DFT results

## monoclinic iron copper gold phosphide Fe2CuAuP2 [Cm]
r²SCAN+rVV10 results
magnetic moment: 0.02 μB/atom

## orthorhombic YMgAsSe [Pmmn]
r²SCAN+rVV10 results
magnetic moment: 0.00 μB/atom

## Sc5Zr2S8 [I4/mmm]
r²SCAN+rVV10 results
magnetic moment: 0.00 μB/atom

## tetragonal tantalum manganese carbide Ta3Mn3C [P4/mmm]
r2SCAN results
magnetic moment: 0.45 μB/atom

## orthorhombic tin vanadium oxide Sn2VO6 [Amm2]
r²SCAN+U+rVV10 results
remark: the magnetic order is undecided
magnetic moment: 0.11 μB/atom

## orthorhombic copper zinc oxide Cu2ZnO2 [P212121]
r2SCAN results
magnetic moment: 0.00 μB/atom

## orthorhombic Si2BAs [C222]
r2SCAN results
magnetic moment: 0.00 μB/atom

## Bi2O3 [P32]
r2SCAN results
magnetic moment: 0.00 μB/atom